{"formula": "MoWS2Se2", "sg": "Cm", "case": "sheet, 3-layer stack", "xc": "PBE+D3(BJ)", "cleavage energy Ecl [J m⁻²]": 0.58}
{"formula": "PtLiF6", "sg": "R-3", "case": "Ge substitutional on Pt, substitution level 1/4", "xc": "PBEsol", "substitution energy E_sub [eV]": -3.87}
{"formula": "NiAs-type ZrTe (10-10) surface", "case": "d_slab = 6.4 Å", "xc": "PBEsol", "surface formation energy [J m⁻²]": 0.71}
{"formula": "PdRu", "sg": "P4/mmm", "xc": "LAK", "ρ0 × λ (∥ c) [10⁻¹⁶ Ω m²]": 4.215, "mixing enthalpy (reference states: Pd and Ru, both in space group Fm-3m) [meV/atom]": 270.3}
{"formula": "AlGa5Sb6", "sg": "P2", "case": "neutral Sb on the Ga site (site 1 of 3), vs. pure elements, 24 atoms/cell", "xc": "r2SCAN", "remark": "doubtful", "formation energy [eV]": 2.07}
{"formula": "Ge3Si11", "sg": "Imm2", "xc": "PET-OMat-S (machine-learned potential)", "modulus of rigidity (Hill average) [GPa]": 57.83, "E_VRH [GPa]": 140.1, "Poisson's ratio (Hill)": 0.211, "estimated Vickers hardness (empirical correlation) [GPa]": 8.732}
{"formula": "PtSnS4", "sg": "P-3m1", "case": "Sb substitutional on Sn, +2% biaxial strain in the (0001) plane, 1/4 doping", "xc": "optB88-vdW", "theoretical energy separation between the highest filled and lowest empty states [eV]": 0.000}
{"formula": "Pb3SnTe2Se2", "case": "sheet", "xc": "SCAN", "remark": "doubtful", "ionization potential (IP) [eV]": 4.23}
{"formula": "Mo3SnW4S16", "sg": "P-6m2", "xc": "PBE", "remark": "doubtful: it includes the strain energy of another functional's geometry", "formation enthalpy [eV/atom]": -0.61}
{"formula": "NbO2", "sg": "P63/mmc", "xc": "PBE+D3(BJ)", "formation enthalpy [eV/atom]": -2.26, "measured": "NbO2 (I41/a): formation enthalpy -796.2 kJ/mol, or -2.751 eV/atom (298 K)"}
{"formula": "AlGa3N2P2", "sg": "Cm", "case": "neutral Ga monovacancy (next to 2 N), simulation box of 32 atoms", "xc": "r2SCAN", "total spin moment ms of the cell [μB]": 0.995, "largest local spin magnetic moment μ_spin [μB]": 0.229}
{"formula": "Al2GaInO6", "sg": "R3", "xc": "r2SCAN", "CBM effective mass [mₑ]": 0.33}